First-principles data

With HSE06 on r²SCAN geometries, we obtain for an O atom (bonded to 2 In and 2 Ga; 3.97 Å from the defect) at an O vacancy (charge +2; the missing O was bonded to 2 In and 1 Ga; nearest metals In at 2.5 Å, In at 2.6 Å, Ga at 2.6 Å, Ga at 3.2 Å and Zn at 3.2 Å) in amorphous phase of InGaZnO4 (3 K/ps quench) (remark: such values missed their lab check; a learned potential made the glass) a NQCC C_Q for ¹⁷O of -1.97 MHz.
Calculations on GaMe3 adsorbed on bare C54-TiSi2(001) (coverage 0.64 per nm², reacted: split into GaC2H6 (on Si and Ti) and CH3 (on Si and Ti), 1 Ga-C bond opened) with r²SCAN+rVV10 (remark: not checked against measurements; the thin slab distorts; the surface is metastable, as it has a lower form; other products may be lower) yield a reactive adsorption energy relative to the gas-phase molecule (negative = exothermic) of -2.31 eV.
Calculations on an adlayer of atomic H on Si-terminated PtSi(011) (axes b < a < c) (A = 1.58 nm²) with optB88-vdW//rev-vdW-DF2 (remark: not checked against measurements; the surface itself rearranges) yield a ΔEf per adsorbate at 15.2 nm^-2 vs. H2(g), mean of -0.06 eV, a ΔEf per adsorbate at 17.7 nm^-2 vs. H2(g), mean of 0.03 eV, a ΔEf per adsorbate at 20.3 nm^-2 vs. H2(g), mean of 0.09 eV and a ΔEf per adsorbate at 23.4 nm^-2 vs. H2(g), mean of 0.18 eV.
Calculations on intergranular diffusion of boron along the Σ3(111)[1-10] symmetrical tilt boundary of bcc molybdenum with PBEsol (remark: the same calculation in r2SCAN missed its lab check) yield a ΔE_sub of B relative to the most stable B state there of 0.67 eV and a ΔE(B_i) relative to the most stable B state there of 0.00 eV.